DFT results

* AlZr3 (P-6m2): HISS+SOC theoretical energy gap 0.00 eV; vs measured: AlZr3 (Pm-3m): band gap = 0 eV (a metal, no gap)